## Y2MnNi4As3 (space group P-4m2)
DFT (PBEsol) results
ΔHf: -0.8 eV per atom

## Cd₆S₂Se₃Te (space group Pm)
DFT (r2SCAN) results
me*: 0.11 m_e

## MoSn2S4Se2 (space group C2/m), +2% biaxial strain in the (001) plane
rev-vdW-DF2 results
mean density of states in a window of roughly ±0.2 eV centred on EF: 0.497 states/eV per atom
near-EF spin polarization: 22.08 %
maximum site-projected spin moment: 0.571 Bohr magnetons
energy relative to the unstrained structure: 6.316 meV per atom
mean in-plane stress σ∥ (positive = tensile): 2.238 GPa

## Ti₈C₂N₃ (space group C2/m), pressurized to 6 GPa
DFT (r2SCAN) results
mean atomic volume: 12 Å³ per atom

## B1 cadmium oxide
hybrid DFT (HSE06) results
theoretical smallest direct gap: 2.161 eV
experiment: smallest direct gap = 2.27 eV (cubic)

## MgZn2SSe2 (space group Cmc21)
DFT (PBEsol) results
theoretical electronic band gap: 2.0 eV

## HgZnSeTe (space group P1), P1 order with 58% unlike pairs
MACE-MPA-0+D3(BJ) (machine-learned potential) results
arithmetic mean of the Voigt and Reuss shear moduli: 15.41 GPa
Young's modulus (Voigt–Reuss–Hill average): 41.79 GPa
highest Gamma-point phonon wavenumber of the calculated cell: 205.4 cm-1
total energy with respect to the Cc-ordered phase: 8.687 meV per atom
Poisson's ratio from the Hill-averaged bulk and shear moduli: 0.356
polycrystalline longitudinal sound velocity: 3.173 km/s

## MnCo₄Ga₃ (space group Pmmm)
PBEsol+DMFT results
largest lasting magnetic moment of any d shell in the paramagnetic regime: 3.369 Bohr magnetons
largest instantaneous d-shell moment m_inst: 3.564 Bohr magnetons